Computed values

Compound & Symmetry & Theory & Result \\
\hline
tetragonal MnRhSb & P4/nmm & DFT (r2SCAN) & density 8.42 g/cm³; energy above competing phases 82 meV/atom; cohesive energy 4.15 eV/atom; states at Fermi level 0.55 per eV per atom \\
monoclinic CuMn(HF$_2$)$_2$F$_2$ & P2$_1$/c & r2SCAN+U & theoretical band gap 0.87 eV \\
triclinic NiMn(OH)$_6$ & P1 & r2SCAN+U+rVV10 & volume 6.9 Å³ per atom \\
monoclinic AuSeCl & P2$_1$/m & HSE06+D3 & theoretical band gap 1.49 eV \\
RbCr2F6 & F222 & r2SCAN+U & formation energy -2.92 eV per atom \\
orthorhombic KCdP & Pnma & HSEsol & theoretical band gap 1.05 eV \\
orthorhombic CuMnTeO$_6$ & Pnn2 & r2SCAN+U & net magnetic moment 0.22 μB per atom \\
triclinic LaBiIrO$_6$ & P$\bar{1}$ & DFT (r2SCAN) & volume 12.8 Å³ per atom \\